Calculated properties

Formula, Space group, Method, Result, measured
Ir3La, R-3m, r2SCAN+rVV10, D_calc 16.20 g/cm3; energy above the lowest-energy combination of other phases 19 meV/atom; atomization energy per atom 7.31 eV atom⁻¹; electronic DOS g(E_F) 0.81 per eV per atom, -
Ge2RuSc2, P4/mbm, DFT (r2SCAN), D_calc 6.48 g/cm3; energy above the lowest-energy combination of other phases 20 meV/atom; atomization energy per atom 5.26 eV atom⁻¹; electronic DOS g(E_F) 0.42 per eV per atom, -
YBiO4, P4/nbm, DFT (r2SCAN), D_calc 7.64 g/cm3; atomization energy per atom 5.17 eV atom⁻¹, -
Bi2WO6, Aea2, hybrid DFT (HSE06), D_calc 9.12 g/cm3, Bi2WO6 (Pca21): density = 9.5 g/cm³
beta-InSe, P63/mmc, rev-vdW-DF2, D_calc 5.36 g/cm3; energy above the lowest-energy combination of other phases -18 meV/atom, density = 5.55 g/cm³ (hexagonal)
Ba2PrInSe5, Cmc21, r2SCAN+rVV10, D_calc 5.58 g/cm3; energy above the lowest-energy combination of other phases -12 meV/atom, -
B2Ir3Pu, P6/mmm, DFT (r2SCAN), D_calc 17.30 g/cm3; energy above the lowest-energy combination of other phases -3 meV/atom; atomization energy per atom 6.84 eV atom⁻¹; electronic DOS g(E_F) 0.32 per eV per atom, -
As2Be2Ca, P-3m1, DFT (r2SCAN), D_calc 3.91 g/cm3; energy above the lowest-energy combination of other phases -106 meV/atom; atomization energy per atom 3.84 eV atom⁻¹, -
Bi2S3Sb2, R-3m, HSE06+D3, D_calc 6.95 g/cm3; energy above the lowest-energy combination of other phases 55 meV/atom, -
AgHgSe3Tl, Cm, hybrid DFT (HSE06), D_calc 7.05 g/cm3; energy above the lowest-energy combination of other phases 7 meV/atom, -
BaN6, P21/m, r2SCAN+rVV10, D_calc 3.31 g/cm3; energy above the lowest-energy combination of other phases 59 meV/atom; atomization energy per atom 4.72 eV atom⁻¹, density = 3.22 g/cm³
Sr4MnTiO8, Cmmm, r2SCAN+U, D_calc 5.23 g/cm3; energy above the lowest-energy combination of other phases -11 meV/atom, -
BrScTe, Pmmn, DFT (r2SCAN), D_calc 4.40 g/cm3; energy above the lowest-energy combination of other phases 19 meV/atom; atomization energy per atom 4.20 eV atom⁻¹, -
B6Ir9Tm2, P6/mmm, DFT (r2SCAN), D_calc 15.25 g/cm3; energy above the lowest-energy combination of other phases -40 meV/atom; electronic DOS g(E_F) 0.19 per eV per atom, -
Ga8O5(BO4)(BO3)3, Cm, DFT (r2SCAN), D_calc 4.35 g/cm3; energy above the lowest-energy combination of other phases 31 meV/atom; atomization energy per atom 5.51 eV atom⁻¹, -
antiperovskite OSnSr3, -, DFT (r2SCAN), D_calc 4.84 g/cm3; energy above the lowest-energy combination of other phases -56 meV/atom; atomization energy per atom 3.99 eV atom⁻¹, density = 4.78 g/cm³ (perovskite type)
MgTe5Zn4, P3m1, DFT (r2SCAN), D_calc 5.18 g/cm3; energy above the lowest-energy combination of other phases 16 meV/atom; atomization energy per atom 2.54 eV atom⁻¹, -
CHf6, P-31m, DFT (r2SCAN), D_calc 12.75 g/cm3; energy above the lowest-energy combination of other phases 52 meV/atom; electronic DOS g(E_F) 0.53 per eV per atom, -
O5Pb3Ti, P21, DFT (r2SCAN), D_calc 7.66 g/cm3; energy above the lowest-energy combination of other phases 32 meV/atom; atomization energy per atom 4.97 eV atom⁻¹, -
B2MnNb2, P4/mbm, DFT (r2SCAN), D_calc 7.56 g/cm3; energy above the lowest-energy combination of other phases 46 meV/atom; atomization energy per atom 6.31 eV atom⁻¹; electronic DOS g(E_F) 0.59 per eV per atom, -
Li2MgS4Si, Pmn21, r2SCAN+rVV10, D_calc 2.03 g/cm3; energy above the lowest-energy combination of other phases -1 meV/atom; atomization energy per atom 4.11 eV atom⁻¹, -
AgBa2O4Sc, P4/mmm, DFT (r2SCAN), D_calc 5.71 g/cm3; energy above the lowest-energy combination of other phases -12 meV/atom; atomization energy per atom 5.49 eV atom⁻¹, -
hexagonal GeSb4Te7, P-3m1, optB86b-vdW, D_calc 6.38 g/cm3; energy above the lowest-energy combination of other phases 0 meV/atom, "density = 6.503 g/cm³ (trigonal, calculated from lattice parameters)"
Hf2Ta2Al3, P6/mmm, DFT (r2SCAN), D_calc 10.70 g/cm3; energy above the lowest-energy combination of other phases -11 meV/atom; atomization energy per atom 6.04 eV atom⁻¹; electronic DOS g(E_F) 0.47 per eV per atom, -